First-principles data

r2SCAN+D3(BJ) run on Sb2STe2 in Cm, P = 4.5 GPa finished: maximum distance from Sb to its first-shell neighbors = 3.114 angstrom, relative volume variation = -12.74 %
GGA-PBEsol run on ordered In0.25Ga0.5Al0.25Sb in Pmm2, -1.5% equibiaxial strain in (100) finished: maximum distance from Sb to its first-shell neighbors = 2.778 angstrom, relative change in the (100) interplanar spacing = 1.036 %
DFT-LDA run on LiSbSe2 in Cm, +1.5% equibiaxial strain in (001) finished: maximum distance from Sb to its first-shell neighbors = 3.079 angstrom, relative change in the (001) interplanar spacing = -0.797 %
GGA-PBEsol run on Ga3AlSb4 in Pmm2 finished: maximum distance from Sb to its first-shell neighbors = 2.668 angstrom
GGA-PBEsol run on orthorhombic ZnSb, P = 2 GPa finished: maximum distance from Sb to its first-shell neighbors = 2.827 angstrom, relative volume variation = -3.190 %
GGA-PBEsol run on costibite (CoSbS), -3% equibiaxial strain in (100) finished: maximum distance from Sb to its first-shell neighbors = 2.511 angstrom, relative change in the (100) interplanar spacing = 2.332 %
PBE+D3(BJ) run on Bi3SbTe6 in Pm, +1.5% biaxial strain in the (001) plane finished: maximum distance from Sb to its first-shell neighbors = 3.225 angstrom, relative change in the (001) interplanar spacing = -1.679 %
r2SCAN+D3(BJ) run on ordered Sb2S1.5Se1.5 in P21/m, +1% equibiaxial strain in (001) finished: maximum distance from Sb to its first-shell neighbors = 3.490 angstrom, relative change in the (001) interplanar spacing = -0.903 %